Computed values

DFT-r2SCAN gives Tl3NbO4 [Imm2] a ρ_calc of 7.46 g/cc, an E_hull (compound itself excluded from the hull) of -16 meV atom⁻¹ and an atomisation energy per atom of 4.72 eV atom⁻¹.

DFT-r2SCAN predicts that TiTaC2 [P-3m1] has a ρ_calc of 9.85 g/cc, an E_hull (compound itself excluded from the hull) of 53 meV atom⁻¹, an atomisation energy per atom of 7.80 eV atom⁻¹ and a total density of states (TDOS) at E_F of 0.24 per eV per atom.

DFT-r2SCAN predicts that Nd3Ni4Si4 [Immm, no. 71] has a ρ_calc of 6.86 g/cc, an E_hull (compound itself excluded from the hull) of 141 meV atom⁻¹ and a total density of states (TDOS) at E_F of 0.58 per eV per atom.

B3LYP predicts that Zn16O15S [Cm, no. 8] has a ρ_calc of 5.39 g/cc and an E_hull (compound itself excluded from the hull) of 25 meV atom⁻¹.